We ran r2SCAN+rVV10 on TiSi2 (111) [Fddd]/SnS (100) (remark: this method failed a lab check: work of separation) and found that its work of separation is 0.48 J/m^2.
We ran r2SCAN+rVV10 on Im-3m Fe(100) on P4mm BaTiO3(100) and found that its d_min (film–substrate) is 1.90 Å and its interface dipole potential step ΔV is -1.14 eV.
When monolayer GaSe on ZrTe2 is calculated with r2SCAN+rVV10 with HSE06 band edges (remark: this method failed a lab check: a barrier's change between two contacts, against spectra), the Ec − EF at the interface is 1.586 eV and the EF − Ev at the interface is 1.401 eV.
When CsBr (110)/SrAu2O4 (100) is calculated with r2SCAN+rVV10, the work of separation is 0.62 J/m^2, the d_min (film–substrate) is 2.44 Å and the interface dipole potential step ΔV is -1.29 eV.
When a PdBi2 contact to monolayer PtS2 is calculated with r2SCAN+rVV10, the energy per unit area to separate the interface into unrelaxed slabs is 0.418 J/m^2, the height of the monolayer above the substrate surface is 3.168 Å, the contact work function is 3.816 eV and the vacuum level shift on adding the 2D layer is 1.091 eV.
When LaGe on H-terminated diamond(001) is calculated with DFT-r2SCAN, the energy per unit interface area is 1.34 J/m^2.
We ran r2SCAN with HSE06 band edges on Ti2N/CdS (10-10) (remark: this method failed its lab check) and found that its Ec − EF at the interface is 0.06 eV and its EF − Ev at the interface is 2.10 eV.
When the 2D heterostructure Mo0.25W0.75Te2/HfS2 is calculated with r2SCAN+rVV10 with HSE06 band edges (remark: unreliable, as it has next to no gap; this method failed a lab check: barrier for holes), the VBO (HfS2 relative to Mo0.25W0.75Te2) is -1.934 eV.